Calculations on Bi₂Sb₂Se₃TeS₂ (Pm, #6) with r2SCAN+D3(BJ) (remark: doubtful: it includes the strain energy of another functional's geometry) yield an alloy formation enthalpy from the R3m parent compounds Bi₂Sb₂Se₃Te₃ and Bi₂Sb₂Se₃S₃ of 4.503 meV per atom.